Simulation summary

## molybdenite (moly disulfide) [P6$_3$/mmc], carbon incorporated on the sulfur sublattice paired with selenium incorporated on the sulfur sublattice, 2H polytype, at the measured lattice, charge 0, atom: Se with 3 Mo at 2.55 Å, 1 C at 2.63 Å and 6 S at 3.22 Å, part of the defect
r2SCAN ΔSCF results
remark: such values missed their lab check, which had only other elements
ΔE$_B$(Se 3d) relative to Se_S (q = 0): -0.02 eV
Se 3d BE shift due to initial-state effects, relative to the Se-on-S defect at q = 0: 0.12 eV
Se 3d XPS shift due to final-state effects (referenced to selenium substituting for sulfur in the 0 charge state): -0.14 eV

## 2H-tungsten(IV) selenide, chlorine incorporated on the selenium sublattice paired with rhenium incorporated on the tungsten sublattice, 2H polytype, at the measured lattice, charge 0, atom: Se with 1 Re at 2.44 Å and 2 W at 2.52 Å, 2.4 Å from the defect
PBEsol ΔSCF on r2SCAN geometries results
remark: such values missed their lab check, which had only other elements
Se 3d binding energy shift with respect to the pristine bulk: 0.12 eV

## zinc-blende gallium monoarsenide, selenium incorporated on the arsenic sublattice paired with a gallium vacancy, charge -2, atom: Se with 3 Ga at 2.48 Å, part of the defect
PBEsol ΔSCF on r2SCAN geometries results
remark: such values missed their lab check, which had only other elements; one k-point can split like atoms by about 0.3 eV
ΔE$_B$(Se 3d) relative to Se_As (q = +1): -1.11 eV